TaRu on 4H-SiC(0001)
functional: r2SCAN
interfacial energy: 1.21 J/m2

a-Hf0.6In0.4O1.8/GaN interface
functional: r²SCAN with hybrid band edges
remark: a learned potential made the glass; this method failed a lab check: barrier for electrons
electron injection barrier: 0.202 eV

KSb0.5Nb0.5O3/Bi0.5Y0.5ScO3 on a (001) SrTiO3 substrate
functional: a dielectric-dependent hybrid+SOC
remark: this method failed a lab check: barrier for electrons
conduction band offset of Bi0.5Y0.5ScO3 with respect to KSb0.5Nb0.5O3: 0.667 eV

a-HfO2 covered by W3Tl
functional: r²SCAN with HSE06 band edges
remark: a learned potential made the glass; doubtful
hole injection barrier: 3.66 eV

Al(001)/C54-type TiSi2(001)
functional: r²SCAN+rVV10
work of separation W_sep: 2.54 J/m2
metal–substrate work of adhesion W_a (not exceeding 2σ_metal): 2.39 J/m2
angle of contact: 0 °
film–substrate separation: 2.12 angstrom

HfRh3 on 6H-SiC(000-1)
functional: r²SCAN with HSE06 band edges
remark: this method failed its lab check
electron injection barrier: 1.18 eV
hole injection barrier: 1.73 eV

Pnna GeAsSe(001) on Fm-3m Cs2ZrCl6(100)
functional: r²SCAN+rVV10
work of separation W_sep: 0.15 J/m2
minimum interfacial distance: 3.51 angstrom
dipole-induced potential shift at the interface: 0.33 eV

NbNi3 on diamond(001)
functional: r²SCAN with HSE06 band edges
remark: this method failed its lab check
electron injection barrier: 4.17 eV
hole injection barrier: 1.12 eV

cubic CdS(100)/GaAs(100) interface, fit 2
functional: r²SCAN+rVV10
remark: this method missed its lab check
conduction band offset of CdS with respect to GaAs: -0.40 eV

BeO(0001)A/LiO(0001)
functional: r²SCAN+rVV10
work of separation W_sep: 1.59 J/m2
minimum interfacial distance: 1.84 angstrom
dipole-induced potential shift at the interface: 1.47 eV

CdGeAs2(110)/BaMgF4(010)
functional: r²SCAN+rVV10
work of separation W_sep: 0.45 J/m2
minimum interfacial distance: 2.44 angstrom
dipole-induced potential shift at the interface: 0.51 eV

TeO2(110)/SrMg2As2(0001)
functional: r²SCAN+rVV10
work of separation W_sep: 1.35 J/m2
minimum interfacial distance: 1.90 angstrom
dipole-induced potential shift at the interface: -0.11 eV

AlP0.1875As0.8125/Ge0.96875Si0.03125 on a (110) Ge substrate
functional: HSE06+SOC
remark: this method failed a lab check: barrier for electrons
conduction band offset of Ge0.96875Si0.03125 with respect to AlP0.1875As0.8125: 0.065 eV

cubic La2O3(110)/LiCoO2(10-14)
functional: r²SCAN+rVV10
work of separation W_sep: 1.12 J/m2
minimum interfacial distance: 1.94 angstrom
dipole-induced potential shift at the interface: -1.70 eV

MoSi2(001)/Ti9Se2(010)
functional: r²SCAN+rVV10
work of separation W_sep: 2.52 J/m2
minimum interfacial distance: 2.43 angstrom
contact potential difference Φ(MoSi2) − Φ(Ti9Se2): 0.56 eV

GaAs(110)/cubic HfO2(110) interface
functional: r²SCAN+rVV10 with HSE06 band edges
valence band offset of GaAs with respect to HfO2: 3.17 eV
conduction band offset of GaAs with respect to HfO2: -0.96 eV
lab value: the interface of GaAs with HfO2: valence band offset 2.59 eV (GaAs's edge is the higher, film, HR-XPS core-level); the interface of HfO2 with GaAs: conduction band offset 1.9 eV (in size)

TaPd3 on Si(111)
functional: r²SCAN with HSE06 band edges
remark: this method failed its lab check
electron injection barrier: 0.59 eV
hole injection barrier: 0.52 eV

PtTe2 on HfSeS
functional: HSE06 with r²SCAN's spin-orbit shift
remark: unreliable, as it has next to no gap
theoretical band gap of HfSeS: 1.411 eV
theoretical band gap of PtTe2: 0.646 eV

Si impurity on the Ga site at the Pd(001)/GaN(0001) interface, 0.71×10¹⁴ per cm²
functional: r2SCAN
remark: the reference site may not be converged; an idealized interface; this method failed its lab check on Si and Ge
interface segregation energy with respect to a bulk-like site in GaN: -1.09 eV

Cm AlGa3N4(010) [wurtzite (11-20)] on R-3m Bi2GeTe4(0001)
functional: r²SCAN+rVV10 with HSE06 band edges
valence band offset of AlGa3N4 with respect to Bi2GeTe4: -0.93 eV

Imma BaAg2(112) on Pbcn Rh2S3(010)
functional: r²SCAN+rVV10 with HSE06 band edges
remark: this method failed a lab check: a barrier's change between two metals on one substrate
electron injection barrier: 0.62 eV
hole injection barrier: 0.52 eV

WSi2 on Si(110), with segregated Ge
functional: r2SCAN
interfacial energy: 1.67 J/m2

Ni2Si on 6H-SiC(0001)
functional: r2SCAN
interfacial energy: 1.95 J/m2

a-Ta2Zr2O9/GaN interface
functional: r2SCAN
remark: a learned potential made the glass
insulator density: 6.254 g/cm3
ε_∞ of the gate dielectric: 4.120

ZrIr2 on SiGe(001)
functional: r2SCAN
interfacial energy: 0.38 J/m2

Au(001)/Sc2O3(110)
functional: r²SCAN+rVV10
remark: this method failed a lab check: a work of adhesion's change between two substrates
work of separation W_sep: 0.93 J/m2
metal–substrate work of adhesion W_a (not exceeding 2σ_metal): 0.93 J/m2
angle of contact: 109 °

In0.8125Ga0.1875As0.625Sb0.375/InAs on a (001) GaSb substrate
functional: HSE06+SOC
conduction band offset of InAs with respect to In0.8125Ga0.1875As0.625Sb0.375: -0.199 eV
valence band offset of In0.8125Ga0.1875As0.625Sb0.375 with respect to InAs: 0.341 eV
theoretical band gap of In0.8125Ga0.1875As0.625Sb0.375: 0.120 eV
theoretical band gap of InAs: 0.263 eV

amorphous Sc0.7Mg0.3O0.82N0.35 on monolayer WS2
functional: dielectric-dependent PBE0
remark: a learned potential made the glass; this method failed its lab check
theoretical E_g,ins: 4.189 eV

O-doped TiC(111)/4H-SiC(000-1) interface (O on C site), 3.05×10¹⁴ per cm²
functional: HSE06
remark: the cell has a built-in field; a lone dopant may differ; an idealized interface; the same calculation in r2SCAN failed its lab check on Si and Ge
barrier height for electrons (Φ_B,n): 0.57 eV
hole Schottky barrier height: 2.57 eV

Y3Si5 on Si(001), with segregated Mo
functional: r2SCAN
interfacial energy: 1.05 J/m2

Ag(111)/CaSnO3(001)
functional: r²SCAN+rVV10
remark: this method failed a lab check: a work of adhesion's change between two substrates
work of separation W_sep: 1.00 J/m2
metal–substrate work of adhesion W_a (not exceeding 2σ_metal): 1.00 J/m2
angle of contact: 101 °

Ti2AlN on 6H-SiC(0001)
functional: r2SCAN
interfacial energy: -0.60 J/m2